compound, symmetry, method, volume [A^3/atom]
Cd1 Nb1 O7 V1 Zn1, P1, AM05, 13.8
L10 PdPt, P4/mmm, PET-MAD-S 1.6 (machine-learned potential), 15.1
Ge8 Mo2 Ti1 W1, Pm, GGA-PBEsol, 15.7
Bi1 Ge2 Sb1 Te5, Cm, PET-OMAD-S (machine-learned potential), 30.6